Computed values

1. monoclinic HfO2(010) with platinum(111) top and bottom electrodes, Pt atom (bonded to 9 Pt at 2.69 to 2.84 Å; 2.7 Å from the defect's centre; in the electrode's outer plane) at F on O's site (2.4 Å into the monoclinic HfO2(010) from the electrode's outer plane) in a stack: r2SCAN meta-GGA (remark: one small model of the interface) ground-state Bader charge of Pt -0.02 e
2. ZrB2 (space group P6/mmm, no. 191), Pt on the Zr site: r2SCAN meta-GGA net Bader charge of platinum -0.48 e, local magnetic moment on Pt 0 μB, trace of the relaxation volume tensor 0.9 Å³, nearest Pt–B separation 2.27 Å
3. pristine platinum (111) substrate, surface Pt atom (bonded to 9 Pt, and to C of the adsorbate; 0.1 Å above the adsorbate-free surface's top heavy atom; one of 5 alike) beside the adsorbed product of the step W(CO)5* → W(CO)4* + CO* (earlier: W(CO)6 dissociates at its bond to CO), θ = 0.94 nm⁻²: r2SCAN on r2SCAN+rVV10 geometries (remark: the program warned about the relaxation's electronic state; the product may have lower forms) ground-state Bader charge of Pt 0.05 e, Q_Bader of Pt (final state, incl. core-hole charge) 0.10 e, range (max − min) of Pt 4f7/2 shifts over like atoms in the initial-state approximation 0.11 eV
4. RhSi (space group Pnma, no. 62), Pt on the Rh site: r2SCAN meta-GGA net Bader charge of platinum -1.26 e, local magnetic moment on Pt 0 μB, trace of the relaxation volume tensor 2.2 Å³, nearest Pt–Si separation 2.44 Å, nearest Pt–Rh separation 2.82 Å